N<sub>2</sub>SbU<sub>2</sub>(100) slab (I4/mmm), 5.7 Å thick film by DFT (PBEsol) => work function 2.99 eV